Simulation summary

Sc2AlN3 (Cm) | DFT-PBEsol | directionally averaged hole effective mass (harmonic mean) 0.421 m_0
phase III KNO₃ | DFT-PBE (remark: doubtful) | directionally averaged hole effective mass (harmonic mean) 3.811 m_0
monoclinic InGaAl₂O₆ (Cm, no. 8), +2.25% shear, axes [001] and [010] | DFT-r2SCAN (remark: doubtful) | directionally averaged hole effective mass (harmonic mean) 3.242 m_0
orthorhombic Ga₃Al₃P₅As (Pmm2, no. 25) | LAK | directionally averaged hole effective mass (harmonic mean) 0.329 m_0
orthorhombic Sc₅In₃N₈ (Pmm2, no. 25), under uniaxial strain of +0.8% in the [010] direction | DFT-r2SCAN (remark: doubtful) | directionally averaged hole effective mass (harmonic mean) 0.660 m_0
monoclinic In₇BP₆As₂ (Pm, no. 6) | RPBE | directionally averaged hole effective mass (harmonic mean) 0.118 m_0
orthorhombic SiGe (Imm2, no. 44), -0.5% biaxial strain parallel to (010) | DFT-r2SCAN | directionally averaged hole effective mass (harmonic mean) 0.167 m_0
trigonal MoSeTe (P-3m1, no. 164), +2.4% biaxial strain parallel to (0001) | rev-vdW-DF2 | directionally averaged hole effective mass (harmonic mean) 0.928 m_0 | strain-induced change in total energy 13.51 meV atom⁻¹ | average in-plane stress (σxx + σyy)/2 (tensile > 0) 3.904 GPa
cubic Tl₃VSe₄ (I-43m, no. 217) | revPBE | directionally averaged hole effective mass (harmonic mean) 1.135 m_0
ScInN2 (P-1) | WC (remark: doubtful) | directionally averaged hole effective mass (harmonic mean) 0.642 m_0
rhombohedral Ge₃Si₁₁ (R3m, no. 160), under uniaxial strain of -0.5% in the [0001] direction | GFN1-xTB (tight binding) | directionally averaged hole effective mass (harmonic mean) 0.243 m_0 | strain-induced change in total energy 0.233 meV atom⁻¹ | uniaxial stress σ (positive in tension) -0.669 GPa
hexagonal TiSiC₂ (P6₃mc, no. 186) | DFT-PBEsol | directionally averaged hole effective mass (harmonic mean) 0.690 m_0
Rb2AgSbCl6 (Fm-3m), +2.4% biaxial strain in the (111) plane, other dimensions held | DFT-PBEsol | directionally averaged hole effective mass (harmonic mean) 0.383 m_0 | strain-induced change in total energy 5.255 meV atom⁻¹ | average in-plane stress (σxx + σyy)/2 (tensile > 0) 1.403 GPa
α-LiGaO₂, ε = +2.4% along [11-20], all other strain components zero | WC | directionally averaged hole effective mass (harmonic mean) 1.576 m_0
orthorhombic Ga₂Al₂SbAs₃ (Fmm2, no. 42) | DFT-PBEsol | directionally averaged hole effective mass (harmonic mean) 0.131 m_0
trigonal GeTi₃O₈ (P312, no. 149), under uniaxial strain of -1.5% in the [0001] direction | DFT-PBEsol (remark: doubtful) | directionally averaged hole effective mass (harmonic mean) 1.762 m_0
W3MoSSe7 (P3m1) | rev-vdW-DF2 | directionally averaged hole effective mass (harmonic mean) 1.035 m_0
monoclinic Li₂ScBiS₄ (C2/m, no. 12) | DFT-PBEsol | directionally averaged hole effective mass (harmonic mean) 0.683 m_0
tetragonal GaBN₂ (P-4m2, no. 115) | DFT-r2SCAN | directionally averaged hole effective mass (harmonic mean) 0.535 m_0
orthorhombic tridymite (SiO2) (C2221), +1.5% uniaxial strain along [010] | PBE+D4 (remark: doubtful) | directionally averaged hole effective mass (harmonic mean) 2.526 m_0
In2GaAlO6 (R3), +1.6% biaxial strain in the (0001) plane | DFT-PBE (remark: doubtful) | directionally averaged hole effective mass (harmonic mean) 2.071 m_0
monoclinic Li₂TaNbO₆ (C2/c, no. 15) | DFT-PBE | directionally averaged hole effective mass (harmonic mean) 1.637 m_0 | relative energy E_rel (reference: C2 ordering) -0.247 meV atom⁻¹
orthorhombic KLaTi₂O₆ (Amm2, no. 38) | RPBE (remark: doubtful) | directionally averaged hole effective mass (harmonic mean) 1.267 m_0
trigonal Zn₄S₃Se (P3m1, no. 156), ε_biax = +2% in the (0001) plane, all other strains zero | DFT-PBE | directionally averaged hole effective mass (harmonic mean) 0.387 m_0 | strain-induced change in total energy 7.459 meV atom⁻¹ | average in-plane stress (σxx + σyy)/2 (tensile > 0) 2.920 GPa
orthorhombic Ba₂SrHf₃O₉ (Amm2, no. 38), lattice fixed to that of Ba₂SrTi₃O₉ | vdW-DF-cx (remark: doubtful) | directionally averaged hole effective mass (harmonic mean) 1.155 m_0
cubic K₂AgInF₆ (Fm-3m, no. 225) | DFT-PBEsol (remark: doubtful) | directionally averaged hole effective mass (harmonic mean) 1.863 m_0
2H-MoTe2 (P63/mmc) | r2SCAN+rVV10 | directionally averaged hole effective mass (harmonic mean) 1.348 m_0
tetragonal HO (P4₁2₁2, no. 92) | rev-vdW-DF2 | directionally averaged hole effective mass (harmonic mean) 5.463 m_0 | Voigt–Reuss–Hill shear modulus 17.13 GPa | Hill Young's modulus EH 41.30 GPa | C11 67.83 GPa | C12 11.44 GPa
monoclinic Sn₂OF₂ (C2/m, no. 12) | DFT (LDA) | directionally averaged hole effective mass (harmonic mean) 0.649 m_0
orthorhombic GeTiO₃ (Amm2, no. 38) | WC | directionally averaged hole effective mass (harmonic mean) 0.736 m_0
rhombohedral CsLiClI (R3m, no. 160) | DFT-PBE (remark: doubtful) | directionally averaged hole effective mass (harmonic mean) 1.136 m_0
monoclinic TaNbO₅ (Pm, no. 6) | PBEsol+U (remark: doubtful) | directionally averaged hole effective mass (harmonic mean) 2.030 m_0